Simulation summary

r2SCAN ΔSCF run on amorphous ternary oxide containing indium and zinc in a mole ratio of 5 to 1, In atom (with a share of the trapped electrons; neighbours O at 2.12, 2.15, 2.22 and 2.23 Å; nearest metal In at 3.11 Å; 2.85 Å from the defect) at interstitial H (charge -1; as a hydroxyl; nearest metals In at 2.6 Å, In at 2.7 Å, In at 2.8 Å, In at 2.9 Å and In at 2.9 Å) (remark: not checked against measurements; a learned potential made the glass; it may ionize in a larger cell; metals trap two of the electrons, and in HSE06 such forms are almost never as stable as charge +1; includes a lasting rearrangement of the glass; without the cell's charged background, about 0.2 eV higher per unit of positive charge) finished: core-level In 3d binding-energy shift (relative to its element's mean in the defect-free film) = -0.61 eV
HSE06 ΔSCF on r2SCAN geometries run on amorphous mixed oxide of indium, gallium and zinc in the atomic proportions 3:2:1, In atom (with a share of the trapped electrons; neighbours O at 2.13, 2.16, 2.22 and 2.26 Å; nearest metal In at 2.80 Å; 2.09 Å from the defect) at an O vacancy holding one H (charge -1; as H on metal; the missing O was bonded to 2 In and 2 Ga; nearest metals Ga at 2.0 Å, In at 2.1 Å, In at 2.2 Å, Ga at 2.2 Å and In at 3.5 Å) (remark: not checked against measurements; a learned potential made the glass; metals trap two of the electrons, and in HSE06 such forms are almost never as stable as charge +1; without the cell's charged background, about 0.2 eV higher per unit of positive charge) finished: core-level In 3d binding-energy shift (relative to its element's mean in the defect-free film) = -0.53 eV